Calculated properties

[optB88-vdW//rev-vdW-DF2] overall reaction MoCl4 (g) + 3SiH3CH3 (g) → MoSi2 (s) + SiCl4 (g) + 3H2 (g) + 3CH4 (g) (remark: this method missed its lab check, putting depositions too far uphill): E_elec(products) − E_elec(reactants) = -4.56 eV, free energy change of the reaction at 200 °C, 1 bar of each gas = -5.56 eV, free energy change of the reaction at 300 °C, 1 bar of each gas = -5.78 eV, free energy change of the reaction at 400 °C, 1 bar of each gas = -6.00 eV
[optB86b-vdW on r2SCAN geometries] Ti2CN (I41/amd), Zn on Ti's site, an ordered alloy (remark: not checked against measurements): defect formation energy of dissolved Zn, chemical potentials fixed by bulk Zn and bulk Ti = 4.83 eV
[DD-r2SCAN] monoclinic Ga2O3, Sr-on-Ga substitution (Sr_Ga), on Ga bonded to 6 O at 2.00 Å on average, magnetization 1 μB per cell at charge +2 and 2 μB per cell at charge +1 (remark: the same atoms are lower as another defect; the spin is unsure; may be a broken-symmetry spin state; such values missed their lab check): vertical optical emission energy, conduction band to defect, charge +2 before capture = 3.23 eV
[HSE06 on r2SCAN geometries] amorphous In-Ga-Zn oxide (In:Ga:Zn = 2:1:2), O atom (bonded to 3 In and 1 Zn; 2.45 Å from the defect) at an O vacancy with one H 2.1 Å away (charge -1; as H on metal; the missing O was bonded to 3 In and 1 Zn; the metals nearest to the vacant site are Zn at 1.7 Å, In at 1.7 Å, In at 2.1 Å, In at 2.6 Å and Zn at 3.6 Å) (remark: such values missed their lab check; a learned potential made the glass; it may ionize in a larger cell; metals trap two of the electrons, and in HSE06 such forms are almost never as stable as charge +1): ¹⁷O quadrupolar coupling constant C_Q = -2.47 MHz
[r2SCAN with semicore states] non-crystalline In-Ga oxide of metal composition In:Ga = 2:1, Ga atom (bonded to 5 O at 1.84 to 2.06 Å), quenched sample no. 6, free of defects (remark: such values missed their lab check; a learned potential made the glass): ⁷¹Ga quadrupole coupling constant (C_Q) = 14.4 MHz
[r2SCAN-D4//ωB97X-D3(BJ)] ligand redistribution WH2Cl3(g) + SiH4(g) → WH3Cl2(g) + SiH3Cl(g) (remark: not checked against measurements; a structure keeps a stray imaginary mode; strong spin-orbit coupling is left out): ΔH of reaction at 298 K = 24.6 kJ/mol
[binary-encounter-Bethe (BEB) theory on Hartree-Fock orbitals with an ωB97M-V threshold] gaseous ZnCl(OEt), name: chloro(ethoxo)zinc (remark: this method missed its lab check): maximum total electron-impact ionization cross section = 12.2 Å²
[r2SCAN meta-GGA] Ta2C (P-3m1, No. 164), vacancy-mediated Mg diffusion, substitutional on the Ta site, paired with V_Ta (remark: not checked against measurements; activation energies built on it missed their lab check): migration barrier within the (001) plane = 3.76 eV, upper bound on the migration barrier for three-dimensional diffusion = 6.43 eV, maximum saddle-point energy of the dopant-moving jumps, with the lowest dopant–vacancy pair as zero = 2.73 eV
[HSE06 on r2SCAN geometries] a-In2O3, In atom (neighbours O at 2.08, 2.17, 2.17 and 2.34 Å; H at 1.76 Å; nearest metal In at 2.99 Å; 1.76 Å from the defect) at an O vacancy with one H 2.1 Å away (charge -1; as H on metal; the missing O was bonded to 3 In; the metals nearest to the vacant site are In at 1.6 Å, In at 1.8 Å, In at 2.1 Å, In at 3.6 Å and In at 3.8 Å) (remark: such values missed their lab check, which had only other elements; a learned potential made the glass; it may ionize in a larger cell; metals trap two of the electrons, and in HSE06 such forms are almost never as stable as charge +1): ¹¹⁵In nuclear quadrupole coupling constant (C_Q) = -446 MHz, EFG asymmetry parameter η = 0.53
[optB88-vdW//rev-vdW-DF2] NiCl2* → NiCl* + Cl* step on Ni-terminated δ-Ni2Si(100), indexed with b < a < c, at an Si precoverage of 13.4 nm⁻², 1.05 nm² of surface per periodic cell (remark: the same calculation in rev-vdW-DF2 missed its lab check on clean surfaces' barriers; the saddle is mainly another motion than the bond's breaking): saddle-point energy with respect to the gaseous reactant = -3.37 eV, transition-state energy relative to that on the clean surface, both referenced to the gas phase = 0.18 eV
[r2SCAN meta-GGA] wurtzite AlN (P6_3mc, No. 186), Hf–Hf defect pair (Hf_Al–Hf_Al), most favourable atomic arrangement for each defect charge (remark: not checked against measurements): relaxation volume for q = +1, E_F at the VBM = 17.2 Å³, ΔV_rel (q = +1, E_F = E_C) = 24.0 Å³, change in formation energy per unit tensile biaxial strain in the (001) plane for charge state +1 with the Fermi level at the valence band maximum = -286 meV/%, strain sensitivity of the defect formation energy under [100] uniaxial tensile stress, signed minimum over orientations (q = +1, Fermi level at VBM) = -111 meV/%, maximum strain derivative of the defect formation energy over orientations, uniaxial tension along [100], charge state +1, Fermi level at the VBM = -85 meV/%
[RPBE on r2SCAN geometries] molybdenum (110) (clean starting surface, added hydrogen coverage 14.3 nm⁻²), recoil ejection of Mo from the surface, surface-normal outward recoil, Mo with 10 Mo-Mo / 3 Mo-H bonds to the surface, 1.08 Å below the topmost atom, lateral cell 0.84 nm², 0 K (remark: the same calculation in r2SCAN missed its lab check on differences between elements' cohesive energies): ΔE for removal of neutral Mo to infinity (all atoms frozen) = 7.54 eV